DFT results

monoclinic Ta2Ca4O9 (#14), Li_Ca defect, Wyckoff site 4e at 0.38, 0.02, 0.07, growth conditions giving the lowest defect formation energy by r²SCAN with HSE06 band edges (remark: further charges may be stable) -> defect formation energy at mid-gap -0.01 eV
orthorhombic Ir3RuO8 (#71), dilute limit of Co doping by r2SCAN (remark: it replaces Ru; with a chemical potential of -1.47 eV for the replaced atom) -> E_sol relative to the pure solute element -1.36 eV